Simulation summary

With LC-ωPBE-D3(BJ)/SMD//B3LYP-D4, we obtain for the aqueous cleavage of the Si-O bond of Si(OH)-O at a corner of the cube Si8O12, whose other corners bear H (a cluster model of SiO2) by H3PO4 (3 further explicit waters, etchant at 1 mol/L, associative path) (remark: this method missed its lab check; the change with temperature is unreliable) a lg(k/s⁻¹) per bond from Eyring theory at 80 °C and c(etchant) = 1 mol/L of -0.1 and a lg(k/s⁻¹) per bond from Eyring theory at 160 °C and c(etchant) = 1 mol/L of 0.3. Calculations on the aqueous cleavage of the Si-H bond of Si(OSiH3)3-H (a cluster model of silicon's native oxide) by water (helped by F⁻) (3 further explicit waters, etchant at 1 mol/L, associative path) with r2SCAN-D4/SMD//B3LYP-D4 (remark: this method missed its lab check; the change with temperature is unreliable) yield a lg(k/s⁻¹) per bond from Eyring theory at 80 °C and c(etchant) = 1 mol/L of 0.5. Calculations on the splitting of Sn(OH)3-OSn(OH)3 (SnO2 model cluster) at the Sn–O bond by H2O2 (its O–O bond remaining unbroken) under aqueous conditions (3 additional explicit water molecules, 1 M etchant, pathway in which the metal first binds the incoming group) with LC-ωPBE-D3(BJ)/SMD//B3LYP-D4 (remark: this method missed its lab check; the change with temperature is unreliable; the metal has fewer neighbors than in many solids, so may react far more easily than its film; the metal may hold too few waters; ωB97M-V's barriers on metals are below measured ones; forms with a further bridge, which can be much lower, were left out) yield a lg(k/s⁻¹) per bond from Eyring theory at 80 °C and c(etchant) = 1 mol/L of 5.3. Calculations on In-P bond breaking by OH⁻(aq) in InP modeled as an In(OH)2(H2O)-PH2 cluster (3 more waters included explicitly, 1 mol dm⁻³ etchant, proceeds by hydrolysis) with ωB97M-V/C-PCM//B3LYP-D4 (remark: this method missed its lab check; the change with temperature is unreliable; the metal has fewer neighbors than in many solids, so may react far more easily than its film; the metal may hold too few waters; ωB97M-V's barriers on metals are below measured ones) yield a lg(k/s⁻¹) per bond from Eyring theory at 80 °C and c(etchant) = 1 mol/L of -5.8. Calculations on the aqueous cleavage of the Si-Ge bond of Si(OSiH3)2(GeH3)-GeH3 (a cluster model of SiGe under its native oxide) by HF (3 further explicit waters, etchant at 1 mol/L, associative path) with r2SCAN-D4/SMD//B3LYP-D4 (remark: this method missed its lab check; the change with temperature is unreliable; ωB97M-V's barriers for Ge and SiGe are far above those from measured etch rates) yield a lg(k/s⁻¹) per bond from Eyring theory at 80 °C and c(etchant) = 1 mol/L of 2.4. Calculations on the aqueous cleavage of the Zn-O bond of Zn(OH)(H2O)2-OIn(OH)2(H2O) (a cluster model of an oxide of In, Ga, Zn or Sn, such as IGZO or ITO) by HF with H3O⁺ (3 additional explicit water molecules, 1 M preassociated etchant, incoming ligand binds to the metal first) with LC-ωPBE-D3(BJ)/SMD//B3LYP-D4 (remark: this method missed its lab check; the change with temperature is unreliable; the metal has fewer neighbors than in many solids, so may react far more easily than its film; the metal may hold too few waters; ωB97M-V's barriers on metals are below measured ones; forms with a further bridge, which can be much lower, were left out) yield a log10(k_Eyring/s⁻¹) per bond at 80 °C with 1 mol/L pre-associated etchant of 6.5. With PBE0-D3(BJ)/SMD//B3LYP-D4, we obtain for the aqueous cleavage of the Ti-N bond of Ti(OOH)(OH)2-NHTi(OH)3 (a cluster model of titanium nitride in peroxide) by HF with H3O⁺ (3 further explicit waters, etchant at 1 mol/L, its parts already together, a path on which the metal first binds the new group) (remark: this method missed its lab check; the change with temperature is unreliable; rough, as its top isn't a saddle; the metal has fewer neighbors than in many solids, so may react far more easily than its film; the metal may hold too few waters; ωB97M-V's barriers on metals are below measured ones; forms with a further bridge, which can be much lower, were left out) a log10(k_Eyring/s⁻¹) per bond at 80 °C with 1 mol/L pre-associated etchant of 9.5. Calculations on the aqueous oxidation of the Si-B bond of SiH2(OH)-BH3⁻ (a cluster model of boron-doped silicon) by HO2⁻ (one-step oxidation, [etchant] = 1 M, 3 extra explicit H2O) with PBE0-D3(BJ)/SMD//B3LYP-D4 (remark: this method missed its lab check; the change with temperature is unreliable; continuum solvation is poor at so high a charge) yield a lg(k/s⁻¹) per bond from Eyring theory at 80 °C and c(etchant) = 1 mol/L of -0.4. With r2SCAN-D4/SMD//B3LYP-D4, we obtain for Si–H oxidation in SiH(SiH3)2–H (Si cluster model) by HOCl(aq) (one-step oxidation, [etchant] = 1 M, 3 extra explicit H2O) (remark: this method missed its lab check; the change with temperature is unreliable; B3LYP-D4 and ωB97M-V disagree, so the saddle may be misplaced) a lg(k/s⁻¹) per bond from Eyring theory at 80 °C and c(etchant) = 1 mol/L of -1.1. With r2SCAN-D4/SMD//B3LYP-D4, we obtain for the Si-C bond-breaking step in the wet etch of Si(OSiH3)3-CH3 (low-k organosilicate glass cluster model) by aqueous F⁻ with NH4⁺ (with 3 extra waters treated explicitly, 1 mol L⁻¹ preassembled etchant, direct pathway involving no adduct) (remark: this method missed its lab check; the change with temperature is unreliable) a log10(k_Eyring/s⁻¹) per bond at 80 °C with 1 mol/L pre-associated etchant of -13.9. With PBE0-D3(BJ)/SMD//B3LYP-D4, we obtain for the aqueous cleavage of the Zn-O bond of Zn(OH)(H2O)2-OZn(OH)(H2O)2 (a cluster model of an oxide of In, Ga, Zn or Sn, such as IGZO or ITO) by HO2⁻ (keeping its O-O bond) (3 additional explicit water molecules, 1 M etchant, pathway in which the metal first binds the incoming group) (remark: this method missed its lab check; the change with temperature is unreliable; the metal has fewer neighbors than in many solids, so may react far more easily than its film; the metal may hold too few waters; ωB97M-V's barriers on metals are below measured ones; forms with a further bridge, which can be much lower, were left out) a lg(k/s⁻¹) per bond from Eyring theory at 80 °C and c(etchant) = 1 mol/L of 9.0. Calculations on the aqueous oxidation of the Si-H bond of Si(SiH3)3-H (a cluster model of silicon) by H2O2 with HCl (3 further explicit waters, etchant at 1 mol/L, its parts already together, one-step oxidation) with PBE0-D3(BJ)/SMD//B3LYP-D4 (remark: this method missed its lab check; the change with temperature is unreliable) yield a log10(k_Eyring/s⁻¹) per bond at 80 °C with 1 mol/L pre-associated etchant of -5.9. Calculations on the aqueous cleavage of the Si-N bond of Si(OH)-NH at a corner of the cage Si4(NH)6, whose other corners bear H (a cluster model of silicon nitride) by H3PO4 (3 further explicit waters, etchant at 1 mol/L, associative path) with ωB97M-V/C-PCM//B3LYP-D4 (remark: this method missed its lab check; the change with temperature is unreliable; ωB97M-V's Si-N barriers are far below those from measured etch rates) yield a lg(k/s⁻¹) per bond from Eyring theory at 80 °C and c(etchant) = 1 mol/L of 10.8 and a lg(k/s⁻¹) per bond from Eyring theory at 160 °C and c(etchant) = 1 mol/L of 9.3. Calculations on the aqueous cleavage of the Zn-O bond of Zn(OH)(H2O)2-OZn(OH)(H2O)2 (a cluster model of an oxide of In, Ga, Zn or Sn, such as IGZO or ITO) by acid hydrolysis with H3O⁺ (3 further explicit waters, etchant at 1 mol/L, hydrolysis) with PBE0-D3(BJ)/SMD//B3LYP-D4 (remark: this method missed its lab check; the change with temperature is unreliable; a structure keeps a stray imaginary mode; the metal has fewer neighbors than in many solids, so may react far more easily than its film; the metal may hold too few waters; ωB97M-V's barriers on metals are below measured ones; forms with a further bridge, which can be much lower, were left out) yield a lg(k/s⁻¹) per bond from Eyring theory at 80 °C and c(etchant) = 1 mol/L of 8.5 and a lg(k/s⁻¹) per bond from Eyring theory at 160 °C and c(etchant) = 1 mol/L of 9.3. With PBE0-D3(BJ)/SMD//B3LYP-D4, we obtain for the aqueous cleavage of the Zn-O bond of Zn(OH)(H2O)2-OGa(OH)2(H2O) (a cluster model of an oxide of In, Ga, Zn or Sn, such as IGZO or ITO) by HF with H3O⁺ (3 additional explicit water molecules, 1 M preassociated etchant, incoming ligand binds to the metal first) (remark: this method missed its lab check; the change with temperature is unreliable; the metal has fewer neighbors than in many solids, so may react far more easily than its film; the metal may hold too few waters; ωB97M-V's barriers on metals are below measured ones; forms with a further bridge, which can be much lower, were left out) a log10(k_Eyring/s⁻¹) per bond at 80 °C with 1 mol/L pre-associated etchant of 9.2. With r2SCAN-D4/SMD//B3LYP-D4, we obtain for the reaction in which HF2⁻, accompanied by NH4⁺, splits the Si–N bond of the silicon nitride model fragment Si(NHSiH3)2F-NHSiH3 in an aqueous medium (reactants plus 3 explicit H2O, preformed etchant complex conc. 1 M, associative mechanism) (remark: this method missed its lab check; the change with temperature is unreliable; ωB97M-V's Si-N barriers are far below those from measured etch rates) a log10(k_Eyring/s⁻¹) per bond at 80 °C with 1 mol/L pre-associated etchant of 5.2. Calculations on H3PO4 attack on a Si(OSiH3)(OH)F-OSiH3 cluster representing SiO2 with Si–O bond rupture in aqueous medium (3 additional explicit water molecules, 1 M etchant, associative mechanism) with LC-ωPBE-D3(BJ)/SMD//B3LYP-D4 (remark: this method missed its lab check; the change with temperature is unreliable) yield a lg(k/s⁻¹) per bond from Eyring theory at 80 °C and c(etchant) = 1 mol/L of 2.9 and a lg(k/s⁻¹) per bond from Eyring theory at 160 °C and c(etchant) = 1 mol/L of 2.8. Calculations on the aqueous cleavage of the Zr-N bond of Zr(OH)3-NH2 (a cluster model of the oxidised surface of a nitride of Zr) by HCl (3 further explicit waters, etchant at 1 mol/L, its parts already together, a path on which the metal first binds the new group) with ωB97M-V/C-PCM//B3LYP-D4 (remark: this method missed its lab check; the change with temperature is unreliable; the metal has fewer neighbors than in many solids, so may react far more easily than its film; the metal may hold too few waters; ωB97M-V's barriers on metals are below measured ones) yield a log10(k_Eyring/s⁻¹) per bond at 80 °C with 1 mol/L pre-associated etchant of 2.5. Calculations on Si-H bond oxidation by HO2⁻ in water (Si cluster model SiH(SiH3)2-H) (multistep oxidation in 1 M etchant with 3 extra explicit solvent waters) with r2SCAN-D4/SMD//B3LYP-D4 (remark: this method missed its lab check; the change with temperature is unreliable) yield a lg(k/s⁻¹) per bond from Eyring theory at 80 °C and c(etchant) = 1 mol/L of 5.8. Calculations on Ga-As bond oxidation in an aqueous medium with H2O2 as the oxidizing agent (GaAs represented by a Ga(OH)2(H2O)-AsH2 cluster) (oxidation via a stepwise pathway, no additional explicit solvent water, etchant at 1 M) with r2SCAN-D4/SMD//B3LYP-D4 (remark: this method missed its lab check; the change with temperature is unreliable; B3LYP-D4 and ωB97M-V disagree, so the saddle may be misplaced; the metal has fewer neighbors than in many solids, so may react far more easily than its film; the metal may hold too few waters; ωB97M-V's barriers on metals are below measured ones) yield a lg(k/s⁻¹) per bond from Eyring theory at 80 °C and c(etchant) = 1 mol/L of 1.8. With LC-ωPBE-D3(BJ)/SMD//B3LYP-D4, we obtain for H3O⁺-mediated Ga–P bond hydrolysis in Ga(OH)2(H2O)–PH2 (GaP cluster model) in aqueous solution (1 further explicit water, etchant at 1 mol/L, hydrolysis) (remark: this method missed its lab check; the change with temperature is unreliable; the metal has fewer neighbors than in many solids, so may react far more easily than its film; the metal may hold too few waters; with so few waters the separated reactants lie too high, so the etchant seems too reactive; ωB97M-V's barriers on metals are below measured ones) a lg(k/s⁻¹) per bond from Eyring theory at 80 °C and c(etchant) = 1 mol/L of 5.7 and a lg(k/s⁻¹) per bond from Eyring theory at 160 °C and c(etchant) = 1 mol/L of 6.8. Calculations on Ga-N bond breaking by Cl⁻(aq) in GaN modeled as a Ga(OH)2(H2O)-NHGa(OH)2(H2O) cluster (3 additional explicit water molecules, 1 M etchant, pathway in which the metal first binds the incoming group) with ωB97M-V/C-PCM//B3LYP-D4 (remark: this method missed its lab check; the change with temperature is unreliable; the metal has fewer neighbors than in many solids, so may react far more easily than its film; the metal may hold too few waters; ωB97M-V's barriers on metals are below measured ones; forms with a further bridge, which can be much lower, were left out) yield a lg(k/s⁻¹) per bond from Eyring theory at 80 °C and c(etchant) = 1 mol/L of 6.0. With DLPNO-CCSD(T)/CBS//B3LYP-D4 plus ωB97M-V/SMD solvation, we obtain for the breaking of the Ge–F bond in Ge(OH)3-F by aqueous OH⁻ (3 additional explicit water molecules, 1 M etchant, associative mechanism) (remark: this method missed its lab check; the change with temperature is unreliable) a lg(k/s⁻¹) per bond from Eyring theory at 80 °C and c(etchant) = 1 mol/L of 7.7. With LC-ωPBE-D3(BJ)/SMD//B3LYP-D4, we obtain for the aqueous cleavage of the Si-N bond of Si(NHSiH3)3-NH2 (a cluster model of silicon nitride) by H3PO4 with H3O⁺ (3 further explicit waters, etchant at 1 mol/L, its parts already together, associative path) (remark: this method missed its lab check; the change with temperature is unreliable; ωB97M-V's Si-N barriers are far below those from measured etch rates) a log10(k_Eyring/s⁻¹) per bond at 80 °C with 1 mol/L pre-associated etchant of 10.2 and a log10(k_Eyring/s⁻¹) per bond at 160 °C with 1 mol/L pre-associated etchant of 11.0. With PBE0-D3(BJ)/SMD//B3LYP-D4, we obtain for the aqueous cleavage of the In-O bond of InF2(H2O)-OIn(OH)2(H2O) (a cluster model of In2O3) by OH⁻ (3 further explicit waters, etchant at 1 mol/L, hydrolysis) (remark: this method missed its lab check; the change with temperature is unreliable; the metal has fewer neighbors than in many solids, so may react far more easily than its film; the metal may hold too few waters; ωB97M-V's barriers on metals are below measured ones; forms with a further bridge, which can be much lower, were left out) a lg(k/s⁻¹) per bond from Eyring theory at 80 °C and c(etchant) = 1 mol/L of 7.4. Calculations on the aqueous cleavage of the Si-O bond of Si(OH)-O at a corner of the prism Si6O9, on the edge between its two triangles, whose other corners bear H (a cluster model of SiO2) by OH⁻ (3 further explicit waters, etchant at 1 mol/L, associative path) with LC-ωPBE-D3(BJ)/SMD//B3LYP-D4 (remark: this method missed its lab check; the change with temperature is unreliable) yield a lg(k/s⁻¹) per bond from Eyring theory at 80 °C and c(etchant) = 1 mol/L of 2.4. Calculations on Si–Si backbond rupture by HF in an aqueous medium at a Si(100) site modeled as Si(OH)F-Si on an edge of a Si10 cage with H termination (3 additional explicit water molecules, 1 M etchant, associative mechanism) with LC-ωPBE-D3(BJ)/SMD//B3LYP-D4 (remark: this method missed its lab check; the change with temperature is unreliable) yield a lg(k/s⁻¹) per bond from Eyring theory at 80 °C and c(etchant) = 1 mol/L of 0.6. Calculations on Si–C bond oxidation by H2SO5 in aqueous solution for the Si(OH)3-CH3 cluster model of low-k organosilicate glass (stepwise oxidation mechanism, with 3 additional explicit waters, etchant as a preformed complex at 1 M) with LC-ωPBE-D3(BJ)/SMD//B3LYP-D4 (remark: this method missed its lab check; the change with temperature is unreliable) yield a log10(k_Eyring/s⁻¹) per bond at 80 °C with 1 mol/L pre-associated etchant of -15.4 and a log10(k_Eyring/s⁻¹) per bond at 130 °C with 1 mol/L pre-associated etchant of -13.2. Calculations on the aqueous cleavage of the Si-O bond of Si(OPO(OH)2)(OSiH3)2-OSiH3 (a cluster model of SiO2) by HF2⁻ (3 further explicit waters, etchant at 1 mol/L, associative path) with PBE0-D3(BJ)/SMD//B3LYP-D4 (remark: this method missed its lab check; the change with temperature is unreliable) yield a lg(k/s⁻¹) per bond from Eyring theory at 80 °C and c(etchant) = 1 mol/L of 7.4. With r2SCAN-D4/SMD//B3LYP-D4, we obtain for Si–Ge oxidation by HO2⁻(aq) in SiGe modeled as the SiF3-GeH3 cluster (multistep oxidation in 1 M etchant with 3 extra explicit solvent waters) (remark: this method missed its lab check; the change with temperature is unreliable; ωB97M-V's barriers for Ge and SiGe are far above those from measured etch rates) a lg(k/s⁻¹) per bond from Eyring theory at 80 °C and c(etchant) = 1 mol/L of 8.9. Calculations on the Si–O bond-breaking reaction of water with Si(OH)2F-OSi(OH)3 (a cluster mimicking SiO2) promoted by F⁻(aq) (3 additional explicit water molecules, 1 M etchant, associative mechanism) with r2SCAN-D4/SMD//B3LYP-D4 (remark: this method missed its lab check; the change with temperature is unreliable) yield a lg(k/s⁻¹) per bond from Eyring theory at 80 °C and c(etchant) = 1 mol/L of 3.7. With r2SCAN-D4/SMD//B3LYP-D4, we obtain for the Ge-Ge bond-breaking attack of OH⁻(aq) on the Ge(GeH3)3-GeH3 cluster model of germanium (1 M etchant, +3 explicit H2O, direct reaction, no adduct formed) (remark: this method missed its lab check; the change with temperature is unreliable; ωB97M-V's barriers for Ge and SiGe are far above those from measured etch rates) a lg(k/s⁻¹) per bond from Eyring theory at 80 °C and c(etchant) = 1 mol/L of -4.2.